Computed values

- SrCdZnO<sub>3</sub> (Cmcm): r2SCAN, averaged at 300 K average hole effective mass 1.27 m₀
- silver monoiodide (P6<sub>3</sub>/mmc): r2SCAN+D4, averaged at 300 K average hole effective mass 1.02 m₀